Calculated properties

r²SCAN gives Sr(PF6)F (#11) a calculated band gap of 7.70 eV.
r2SCAN+rVV10 predicts that RbInTe2 (#140) has a lowest zone-center optical phonon frequency of 49 cm-1 and a highest Γ-point phonon frequency including LO–TO splitting of 188 cm-1.
r²SCAN predicts that LuPt2 (Fd-3m) has an E_f of -1.14 eV/atom.
r²SCAN gives Sc2PdPt (#38) an E_f of -1.09 eV/atom.
r²SCAN gives W2CrB4 (#71) a √⟨v_F²⟩ of 3.49 10⁵ m/s.
HSE06 predicts that TaI2F7 (C2/c) has a calculated minimum vertical gap between the valence and conduction bands of 2.23 eV.
r²SCAN gives Ni2PdCd2Zn (P4/mmm) an energy above the lowest-energy combination of other phases of 59 meV/atom and a D(E_F) of 0.42 per eV per atom.
r2SCAN+rVV10 gives RbNaBi2 (#123) a calculated band gap of 0.00 eV.